{"compound": "H4NF-I", "system": "under 3 GPa", "method": "TPSSh", "calculated band gap [eV]": 7.71}
{"compound": "triclinic NaBaAgSnTeS3", "space_group": "#1", "method": "HISS", "calculated band gap [eV]": 2.63}
{"compound": "rhombohedral yttrium niobium selenide Y6NbSe12", "space_group": "#148", "method": "HSE06 hybrid DFT", "calculated band gap [eV]": 0.00}
{"compound": "orthorhombic Cs3H2F", "space_group": "#71", "method": "HSE06 hybrid DFT", "calculated band gap [eV]": 3.80}
{"compound": "monoclinic ordered Sn0.5Ge0.5", "space_group": "#12", "system": "under 6 GPa", "method": "HSEsol", "calculated band gap [eV]": 0.52}
{"compound": "rock-salt ZnO", "space_group": "Fm-3m", "system": "-1% uniaxial strain along [001]", "method": "r²SCAN50", "calculated band gap [eV]": 6.63, "observed": "unstrained ZnO (P63mc): band gap 3.3 eV (298 K)"}
{"compound": "orthorhombic hafnium oxide HfO2", "space_group": "#31", "system": "+1.12% shear, axes [100] and [010]", "method": "GW (G₀W₀@LDA)", "calculated band gap [eV]": 5.61, "observed": "unstrained HfO2 (phase not stated): band gap 5.9 eV"}
{"compound": "tetragonal intermetallic La4Ag3Zn", "space_group": "#123", "system": "under 8 GPa", "method": "HSE06 hybrid DFT", "calculated band gap [eV]": 0.00}